HSE06 hybrid DFT predicts that orthorhombic NaTeF₅ in Pnma, orthorhombic has a computed energy band gap of 6.9 eV.

r2SCAN+rVV10 gives A-type La₂O₃ a net spin moment of 0.0 μ_B/atom.

r2SCAN+rVV10 gives Ba(BrO3)2 in Fdd2 a net spin moment of 0.0 μ_B/atom.

r2SCAN meta-GGA predicts that hexagonal Nb₂CoGa₃ in P6₃/mmc, hexagonal has a crystal density of 8.63 g/cc, a decomposition energy (negative if stable) of -11 meV atom⁻¹, an energy of cohesion of 4.74 eV/atom and a density of states at the Fermi level of 0.44 per eV per atom.

r2SCAN meta-GGA predicts that a neutral bismuth vacancy (V_{Bi}) in triclinic SrCaYBiO₆ in P-1, triclinic has a M_tot(with vacancy) − M_tot(pristine) of 1 μ_B.

r2SCAN0 predicts that rhombohedral Pd₈Pt₇SnF₄₈ in R-3, rhombohedral has a crystal density of 6.38 g/cc and a decomposition energy (negative if stable) of 0 meV atom⁻¹.

r2SCAN+rVV10 gives cubic Sc₂OsSn in Fm-3m, cubic a formation energy from the elements of -0.5 eV/atom.

r2SCAN meta-GGA gives triclinic Ag₂₄Mg₇InF₄₈ in P-1, triclinic a formation energy from the elements of -2.0 eV/atom.

r2SCAN meta-GGA predicts that tetragonal Hf₅NbSi₄ in P4/m, tetragonal has a crystal density of 10.37 g/cc, a decomposition energy (negative if stable) of 3 meV atom⁻¹, an energy of cohesion of 6.54 eV/atom and a density of states at the Fermi level of 0.52 per eV per atom.

r2SCAN meta-GGA gives HoCuGe in P63mc (remark: 4f moments left out) a net spin moment of 0.0 μ_B/atom.

r2SCAN+rVV10 gives monoclinic MgScAlO₄ in P2/m, monoclinic a volume per atom of 11 A^3/atom.

r2SCAN, against HSE06's band edges predicts that an interstitial zinc atom (Znᵢ) in CaIrO3-type MgGeO₃ has a donor level below the CBM of 1.17 eV and an energy separation between the deepest defect level and the nearest band edge of 1.19 eV.

r2SCAN meta-GGA predicts that orthorhombic ZrSn₂O₆(110) in Pbcn, orthorhombic has an E_surf of 1.6 J m-2.

r2SCAN meta-GGA gives rhombohedral Mo₇Cr in R-3m, rhombohedral a crystal density of 9.82 g/cc, a decomposition energy (negative if stable) of 63 meV atom⁻¹, an energy of cohesion of 5.30 eV/atom and a density of states at the Fermi level of 0.41 per eV per atom.

r2SCAN meta-GGA predicts that hexagonal Sr₄Pd₅Zn₃ in P-6m2, hexagonal has a computed energy band gap of 0.0 eV.

r2SCAN+rVV10 predicts that monoclinic FeNb₄V₃Se₂₀(10-2) in Pm, monoclinic has an E_surf of 0.3 J m-2.

r2SCAN meta-GGA predicts that orthorhombic Ni₇Ge₄ in Cmcm, orthorhombic has a formation energy from the elements of -0.2 eV/atom.

r2SCAN meta-GGA predicts that orthorhombic Rh₅Ga₂Si in Pbam, orthorhombic has a crystal density of 10.51 g/cc, a decomposition energy (negative if stable) of -33 meV atom⁻¹, an energy of cohesion of 5.35 eV/atom and a density of states at the Fermi level of 0.42 per eV per atom.

DFT (PBEsol) gives tetragonal HfZn₂Al(212) in P4/mmm, tetragonal a workfunction of 4.1 eV.

r2SCAN meta-GGA predicts that orthorhombic Pt₅In₂(130) in Cccm, orthorhombic has an E_surf of 1.2 J m-2.

r2SCAN meta-GGA predicts that hexagonal ordered Zr₀.₂₅Ti₀.₇₅(11-21) in P6₃/mmc, hexagonal has an E_surf of 2.1 J m-2.

r2SCAN meta-GGA predicts that hexagonal BaFe₄O₇ in P6₃/m, hexagonal has a maximum atomic magnetic moment μ_max of 3.80 μ_B, a saturation magnetization of 0.00 T and an energy change from FM to the most stable non-FM ordering of -411 meV per magnetic atom.

r2SCAN meta-GGA gives orthorhombic SrCo₂Ga₃ in Cmcm, orthorhombic a net spin moment of 0.0 μ_B/atom.

r2SCAN+rVV10 gives 1T-CrSe₂ (orbitals: Cr Se) a single-layer E_vac − E_VBM (E_vac − EF for a metal) of 6.06 eV, a vacuum-level shift from one side of a freestanding layer to the other of 0.00 eV, a computed band gap shift of the free-standing single layer relative to the bulk of 0.00 eV, a net sheet magnetisation of a free-standing layer of 22.6 μB per nm² and an E_exf per unit area of 29.6 meV/Å^2.

r2SCAN meta-GGA gives orthorhombic ZnBeO₂ in Pna2₁, orthorhombic a bulk modulus of 183 GPa.

r2SCAN meta-GGA predicts that scandium dissolved at low concentration in rhombohedral ordered Hf₀.₅Ti₀.₅C in R-3m, rhombohedral has a ΔH_sol(Sc) of -1.13 eV, an enthalpy of solution of Sc at saturation of 0.06 eV and a Sc solute misfit volume ΔV of -0.3 Å^3.

r2SCAN meta-GGA predicts that tetragonal Ti₂CrRh(211) in P4/mmm, tetragonal has a workfunction of 3.7 eV.

r2SCAN meta-GGA gives orthorhombic ScPdZn(130) in Cmcm, orthorhombic a workfunction of 3.8 eV.

DFT (PBEsol) predicts that orthorhombic perovskite LaInO₃ has a shear modulus of elasticity of 58 GPa and a Young's modulus of 155 GPa.

r2SCAN meta-GGA gives cubic Hf₂MoPd in Fm-3m, cubic a bulk modulus of 171 GPa.

r2SCAN meta-GGA predicts that the (100) surface of Pb4TiO6 in Cc (remark: perhaps lowered by a distortion) has an E_surf of 0.2 J m-2.

r2SCAN+rVV10 gives hexagonal Cs₆K₇(20-23) in P6₃/mmc, hexagonal an E_surf of 0.1 J m-2.